First-principles data

r2SCAN+rVV10 predicts that AuCl (space group I41/amd) has an average net Bader charge per Au atom of 0.33 e and an average net Bader charge per Cl atom of -0.33 e.
r2SCAN meta-GGA gives Ca2Au3Al4Sn (space group P-4m2, No. 115) a 400–700 nm absorption cross section per volume of a sphere in water in the small-particle limit of 18 μm²/μm³ and a 700–1350 nm absorption cross section per volume of a sphere in water in the small-particle limit of 6.5 μm²/μm³.
r2SCAN meta-GGA gives Ti3Fe2Al3 (space group P-62m) an elastic modulus c11 of 227 GPa, an elastic modulus c12 of 72.6 GPa, an elastic modulus c13 of 62.4 GPa, an elastic modulus c33 of 175 GPa and an elastic modulus c44 of 76.4 GPa.
r2SCAN meta-GGA predicts that MnNiIr2 (space group P4/mmm) has an average interband dielectric loss factor ε″ over the 800–2500 nm band of 56.
r2SCAN meta-GGA predicts that CrSnS2 (space group R-3m, No. 166) has a computed E_gap with SO coupling of 0.00 eV.
r2SCAN meta-GGA gives BaCa2V2O8 (space group R-3m) a VB1–VB2 splitting of 0.01 eV.
r2SCAN meta-GGA gives FePd6Zn2 (space group P4_2/mnm, No. 136) a ΔHf of -0.37 eV per atom.
r2SCAN meta-GGA predicts that K2IF7 (space group C2/c) has an effective mass of holes at 3° to the bc-plane normal of 6.3 mₑ, an effective hole mass parallel to b of 18 mₑ and a mh* (3° from c) of 42 mₑ.
r2SCAN meta-GGA predicts that CaRhGa2 (space group Pnma) has a zz component of the Ga electric-field-gradient tensor in its principal axis system of 10.5 ×10²¹ V/m², an asymmetry parameter η of the Ga EFG tensor of 0.61, a modulus of the gallium nuclear quadrupole coupling e²Qq/h of 43.4 MHz and a highest nuclear quadrupole resonance frequency of gallium of 23.0 MHz.
r2SCAN+rVV10 predicts that Ba4Ga2Te2S5 (space group P4/mbm, No. 127) has a VBM-referenced center of mass of the occupied Te 5s partial DOS of -10.17 eV, a Te 5p orbital occupancy per atom of 4.6, a VBM-referenced center of mass of the occupied Te 5p partial DOS of -1.66 eV, a S 3p orbital occupancy per atom of 5.2 and a VBM-referenced center of mass of the occupied S 3p partial DOS of -1.74 eV.
r2SCAN+U+rVV10 predicts that C4H16Mn2N2O14P2 (space group P2_1/c, No. 14) has an energy above the hull (EAH) of 56 meV/atom and a mass density of 2.29 g/cm³.
HSE06 hybrid DFT predicts that Bi6RuO12 (space group P-1, No. 2) has a computed band-gap energy of 0.43 eV.